Simulation summary

compound & case & theory & remark & defect-pair binding energy with a neighbouring V_Mo (positive: attractive, negative: repulsive) [eV] \\
\hline
Sn substituting for Mo in amorphous Mo$_{2}$C & averaged over sites & PBEsol on r2SCAN geometries & not checked against measurements; a learned potential made the glass; some hops differ from the host atom's; sites were chosen for an easy hop of the host's atom & 0.51 \\